First-principles data

We ran DFT (r2SCAN) on Sr2Cu2InSi (space group P4mm, no. 99) (cell parameters taken from Sr2Ir2InSi) and found that its mean distance to the nearest neighbour is 2.714 Å and its mean distance from the Cu site to its 2 nearest neighbours is 2.410 Å. When LiCuSc2S4 (space group I-42m) (on the lattice of LiCuSc2Se4) is calculated with hybrid DFT (HSE06), the mean distance to the nearest neighbour is 2.523 Å and the mean distance from the S site to its 4 nearest neighbours is 2.549 Å. We ran DFT (r2SCAN) on CaZr2Ir2 (space group I4/mmm) (+3% biaxial strain in the (001) plane, other dimensions held) and found that its mean distance to the nearest neighbour is 2.843 Å, its shortest distance from Ca to its first shell of neighbours is 3.533 Å and its longest distance from Ca to its first shell of neighbours is 3.603 Å. When Ca2Au (space group Cmce, no. 64) (uniaxial [100] strain of +1%, laterally clamped) is calculated with DFT (r2SCAN), the mean distance to the nearest neighbour is 2.925 Å, the shortest distance from Ca to its first shell of neighbours is 2.925 Å and the longest distance from Ca to its first shell of neighbours is 2.967 Å. When TiRhSn (space group P63/mmc, no. 194) (cell parameters taken from TiRhGe) is calculated with DFT (r2SCAN), the mean distance to the nearest neighbour is 2.567 Å and the mean distance from the Sn site to its 11 nearest neighbours is 2.723 Å. When Cd3Zn3S2Te4 (space group P3m1) (+2.25% shear strain between [1-100] and [0001]) is calculated with hybrid DFT (HSE06), the mean distance to the nearest neighbour is 2.589 Å, the shortest distance from Cd to its first shell of neighbours is 2.532 Å and the longest distance from Cd to its first shell of neighbours is 2.840 Å. When InAl4NAs4 (space group R3m, no. 160) (cell parameters taken from InGa4NAs4) is calculated with DFT (r2SCAN), the mean distance to the nearest neighbour is 2.305 Å and the mean distance from the Al site to its first shell of neighbours is 2.386 Å. When Rb5AuI4 (space group I4/mmm, no. 139) (cell parameters taken from Cs5AuI4) is calculated with DFT (r2SCAN), the mean distance to the nearest neighbour is 3.798 Å and the mean distance from the Rb site to its 6 nearest neighbours is 3.854 Å. When SrPdAl3 (space group I4mm, no. 107) (applied [001]–[110] shear of +2.25%) is calculated with DFT (r2SCAN), the mean distance to the nearest neighbour is 2.683 Å, the shortest distance from Al to its first shell of neighbours is 2.534 Å and the longest distance from Al to its first shell of neighbours is 3.100 Å. We ran DFT (r2SCAN) on In4AuSb5 (space group I-4) (on the lattice of In4GaSb5) and found that its mean distance to the nearest neighbour is 2.751 Å and its mean distance from the Au site to its 4 nearest neighbours is 2.667 Å. We ran DFT (r2SCAN) on MgSnPSb (space group I212121, no. 24) (cell parameters taken from MgSnPAs) and found that its mean distance to the nearest neighbour is 2.524 Å and its mean distance from the Sb site to its 4 nearest neighbours is 2.701 Å. When AgScPbO4 (space group I-4) (on the lattice of AgScGeO4) is calculated with hybrid DFT (HSE06), the mean distance to the nearest neighbour is 2.017 Å and the mean distance from the Pb site to its 4 nearest neighbours is 2.025 Å.